Simulation summary

Within HSE06, Mg1 Pb5 Se3 Te3 (P3m1) (ε_biax = -3% in the (112̄0) plane) is found to have a calculated minimum direct band gap of 0.899 eV, a strain energy E_s of 14.17 meV per atom and a mean in-plane stress σ_∥ (positive = tensile) of -2.727 GPa.
Within HSE06, Au1 Ca2 La1 Te4 (P2/m) is found to have a calculated minimum direct band gap of 0.927 eV.
Hg5 Pb1 S4 Se2 (P3m1) was studied in PBE0 (remark: doubtful), where its calculated minimum direct band gap equals 1.044 eV.
potassium hexahydridosilicate (Fm3̄m) was studied in HSE06, where its calculated minimum direct band gap equals 3.539 eV, its Hill shear modulus equals 11.69 GPa, its Hill-averaged Young's modulus equals 29.12 GPa, its elastic constant C11 equals 34.02 GPa, its elastic constant C12 equals 11.58 GPa and its elastic constant C44 equals 12.02 GPa.
Ba3 O9 Sr1 Ta2 (P6₃/m) (external pressure of 6 GPa) was studied in B3PW91, where its calculated minimum direct band gap equals 6.089 eV.
Pb7 S1 Te6 (R3̄m) was studied in MS0, where its calculated minimum direct band gap equals 0.724 eV.
Within HSE06, La1 O9 Ta3 (Pnma) is found to have a calculated minimum direct band gap of 4.340 eV.
Within HSE06, calcium carbide (P4₂/mnm) is found to have a calculated minimum direct band gap of 3.603 eV.
K1 Li3 O12 Ta4 (Im3̄) was studied in HSE06, where its calculated minimum direct band gap equals 4.012 eV.
Ba2P2O7 (C2/m) was studied in HSE06, where its calculated minimum direct band gap equals 6.721 eV, its hole effective mass m_h* harmonically averaged over directions equals 2.819 m₀ and its median optical transition energy E_med equals 14.09 eV.
Ca2ZrSnO6 (Pmm2) (on the lattice of Pb2ZrSnO6) was studied in HISS, where its calculated minimum direct band gap equals 5.559 eV.
Within HSE06, Cs2Na2HfTe4 (C222) is found to have a calculated minimum direct band gap of 2.919 eV.
C₂H₉N₅O₇ (P1̄) was studied in HISS, where its calculated minimum direct band gap equals 3.432 eV.
Within HSE06, Cs3 O4 Re1 (I4̄2m) is found to have a calculated minimum direct band gap of 3.240 eV and a hole effective mass m_h* harmonically averaged over directions of 4.209 m₀.
C₈H₅ClN₄ (P1̄) was studied in HISS, where its calculated minimum direct band gap equals 4.252 eV and its hole effective mass m_h* harmonically averaged over directions equals 1.700 m₀.
Within r2SCAN, Hg2Be3Se3Te2 (Cm) (+2% uniaxial strain along [010]) is found to have a calculated minimum direct band gap of 1.017 eV.
Within LDA, carbon disulfide (P4₂/mnm) is found to have a calculated minimum direct band gap of 2.562 eV.
SrAl2As2 (R-3m) was studied in HSE06, where its calculated minimum direct band gap equals 1.206 eV.
Mg1 Pb3 S4 (P4/mmm) was studied in optB86b-vdW, where its calculated minimum direct band gap equals 0.412 eV.
Al6 As7 B1 (R3m) (ε_biax = +1.5% in the (0001) plane) was studied in PBEsol, where its calculated minimum direct band gap equals 0.252 eV.
Ag1 Al2 Li1 O4 (P6̄m2) was studied in HSE12s, where its calculated minimum direct band gap equals 4.743 eV.
Within PBEsol0, Cs1 F6 In1 Sn1 (P312) is found to have a calculated minimum direct band gap of 5.672 eV.
Ge2 Pb1 Te4 Tl2 (C2/m) (in the unit cell of Cs₂PbGe₂Te₄) was studied in PBEsol, where its calculated minimum direct band gap equals 0.672 eV.
In2Al3N5 (C2/m) (-1% biaxial strain in the (001) plane) was studied in HSE06, where its calculated minimum direct band gap equals 3.654 eV.